Calculations on Cu2Al in C2/m with r2SCAN meta-GGA yield a mean distance d_avg of the 12 nearest atoms from the Cu site of 2.608 Å.
Calculations on Hg2Cu3 in C2/m, no. 12 with DFT (PBEsol) yield a mean distance d_avg of the 12 nearest atoms from the Cu site of 2.767 Å.
With r2SCAN meta-GGA, we obtain for Cu2Al5 in C2/m, no. 12 a mean distance d_avg of the 12 nearest atoms from the Cu site of 2.737 Å.